DFT results

PBE predicts that Hf2Ta2TeSe (space group No. 51) has a magnetic moment of 0.0 μ_B/atom. r2SCAN predicts that anhydrite (CaSO4) has a magnetic moment of 0.0 μ_B/atom. r2SCAN predicts that Li2Mn5Ga5 (space group No. 123) has a magnetic moment of 0.3 μ_B/atom. r2SCAN gives NaCl3 (space group No. 62) a magnetic moment of 0.0 μ_B/atom. r2SCAN predicts that Li5CuO3 (space group No. 67) has a magnetic moment of 0.0 μ_B/atom. HSE06 predicts that CaPoF6 (space group No. 225) has a magnetic moment of 0.0 μ_B/atom. r2SCAN predicts that Sr2NbMoO6 (space group No. 127) has a magnetic moment of 0.0 μ_B/atom. r2SCAN predicts that Sr3Cu4As4 (space group Immm) has a magnetic moment of 0.0 μ_B/atom. PBE predicts that LaTi2Be9 (space group No. 166) has a magnetic moment of 0.2 μ_B/atom. PBE gives pavonite (AgBi3S5) a magnetic moment of 0.0 μ_B/atom. r2SCAN predicts that Cs2TlAsBr6 (space group No. 225) has a magnetic moment of 0.0 μ_B/atom. r2SCAN+U predicts that YBiMn2O6 (space group No. 146) has a magnetic moment of 0.8 μ_B/atom.